DFT results

With PET-OMAD-S (machine-learned potential), we obtain for YSn₂N₃ (I4/mmm, #139) a lowest zone-center optical phonon frequency (negative if imaginary) of 77.68 1/cm.

Calculations on Y₂Ni₂Ga₃ (C2/m, #12) (+3% shear strain between [010] and [001]) with vdW-DF-C09 yield a density of electronic states g(E) within roughly 0.2 eV on either side of the Fermi level of 0.709 states/eV per atom.

With HSE06@PBE, we obtain for rock-salt CsCl a calculated E_g of 6.27 eV. As measured, CsCl (Pm-3m) has a band gap of 8.3 eV.

Calculations on Ba₆Cr₃O₁₄ (P3, #143) with SevenNet-l3i5 (machine-learned potential) (remark: without LO-TO splitting) yield a highest phonon wavenumber at q = 0 (without LO–TO splitting) of 879 1/cm.

With PET-MAD-S 1.6 (machine-learned potential), we obtain for HfCuGa₂ (Cmcm, #63) (remark: without LO-TO splitting) a highest phonon wavenumber at q = 0 (without LO–TO splitting) of 261 1/cm.

Calculations on GaAl4P5 (I-4m2) with SCAN (remark: doubtful) yield an electron band mass of 0.33 m_0.

With TM, we obtain for C11b Cr2Al (I4/mmm) (+1.5% uniaxial strain along [001]) an atomic volume of 12.3 Å³/atom.

Calculations on In₄GaAs₄Bi (R3m, #160) with BEEF-vdW (remark: doubtful: it includes the strain energy of another functional's geometry) yield an enthalpy of formation of -0.15 eV per atom.

Calculations on Co₂Pt₃Ni₂ (Cm, #8) with EAM (force field) yield an atomic volume of 12.5 Å³/atom.

Calculations on Ba4PTe2Br (I4/mmm) with PET-OMAD-S+D3(BJ) (machine-learned potential) yield an incompressibility of 33 GPa.

Calculations on CoPt4Ni8 (C2/m) with PBEsol yield a density of electronic states g(E) within roughly 0.4 eV on either side of the Fermi level of 1.432 states/eV per atom, a degree of spin polarisation around E_F of -49.51 % and a maximum spin magnetic moment on a single atom of 1.802 μ_B.

With r2SCAN, we obtain for ScGa (Pnma, #62) a Debye temperature from elastic constants of 416.0 K.

Calculations on ThCr2Si2-type BaRu₂As₂ with LDA yield an atomic volume of 20.3 Å³/atom.

Calculations on Ca2SnGeO6 (I4/m) with MACE-MPA-0 (machine-learned potential) yield an atomic volume of 11.9 Å³/atom.

Calculations on Hf₃Te₂Se (R32, #155) with LDA yield an incompressibility of 130 GPa.

Calculations on C₁₀H₁₀Br₂N₂Pd (C2/m, #12) (-3% biaxial strain in the (100) plane) with r2SCAN+rVV10 yield an atomic volume of 11.6 Å³/atom.

With r2SCAN, we obtain for Ni3Ga (I4/mmm) a density of electronic states g(E) within roughly 0.2 eV on either side of the Fermi level of 1.304 states/eV per atom, an average v_F of 1.822 10⁵ m/s, a Voigt–Reuss–Hill shear modulus of 69.91 GPa, a VRH-averaged elastic modulus E of 188.4 GPa, a C11 of 281.3 GPa and a C12 of 139.7 GPa.

With r2SCAN, we obtain for Mg₂ScAl (I4/mmm, #139) an atomic volume of 20.8 Å³/atom.

Calculations on PbZn2O3 (Immm) with PBEsol yield an incompressibility of 137 GPa.

With LDA, we obtain for Ag₂CuSnTe₄ (Aem2, #39) a density of electronic states g(E) within roughly 0.4 eV on either side of the Fermi level of 0.473 states/eV per atom.

With SG4, we obtain for SnPtS4 (Imma) (on the lattice of SnPtSe4) a calculated E_g (direct) of 1.257 eV.

Calculations on Nb2CrRu (Fm-3m) with PBEsol+SOC yield a density of electronic states g(E) within roughly 0.2 eV on either side of the Fermi level of 0.495 states/eV per atom.

With r2SCAN, we obtain for NiAs-type AlAs (P6₃/mmc, #194) (+2% biaxial strain in the (0001) plane) a lattice parameter a of 3.836 Å, a cell length c of 5.843 Å, a density of 4.545 g cm⁻³, a mean nearest-neighbour distance of 2.653 Å, a shortest center-to-vertex distance in the As coordination polyhedron of 2.653 Å and a maximum first-shell bond length around arsenic of 2.653 Å. As measured, unstrained AlAs (phase not stated) has a density of 3760 kg/m³ (4 K).

With r2SCAN, we obtain for B20 CoGe (-1.2% biaxial strain in the (001) plane) a density of 9.216 g cm⁻³, a mean nearest-neighbour distance of 2.352 Å, a shortest center-to-vertex distance in the Ge coordination polyhedron of 2.352 Å, a maximum first-shell bond length around germanium of 2.841 Å and a lattice strain perpendicular to the (001) planes of 1.192 %. In the lab, unstrained CoGe (Ni3Sn4 type, C2/m) shows a density of 8.24 g/cm³ (pycnometric).

With GW (G0W0 from r2SCAN), we obtain for HfSi₃C₄ (Amm2, #38) (Imm2 order with 42% unlike pairs) a median energy of optical excitations of 6.395 eV.

Calculations on Ti₈Rh (I4/mmm, #139) (at 12 GPa) with SOGGA11 yield a calculated E_g of 0.00 eV.

Calculations on FeIr₂ (P3̄m1, #164) (spins up-up-down) with HSE06 yield a calculated E_g of 0.00 eV.

With PBEsol, we obtain for Mg6SnO8 (Fm-3m) (+1.5% biaxial strain in the (001) plane, other dimensions held) a strain energy E_s of 3.949 meV/atom and a mean in-plane normal stress in the tension-positive convention of 4.305 GPa.

Calculations on TaP (I4₁md, #109) (-0.8% uniaxial strain along [110]) with LDA yield a strain energy E_s of 1.456 meV/atom and a σ (uniaxial, tension positive) of -3.668 GPa.

Calculations on FeGaIn (Pmmm, #47) (spins alternating (100) planes) with r2SCAN yield a density of electronic states g(E) within roughly 0.4 eV on either side of the Fermi level of 0.616 states/eV per atom and a maximum spin magnetic moment on a single atom of 1.928 μ_B.

With LAK, we obtain for Ir₉Pt (P6̄m2, #187) a calculated E_g of 0.00 eV.

With r2SCAN, we obtain for Pd4In3 (R-3) a lattice parameter a of 12.17 Å, a cell length c of 5.614 Å, a density of 10.66 g cm⁻³ and a mean nearest-neighbour distance of 2.740 Å.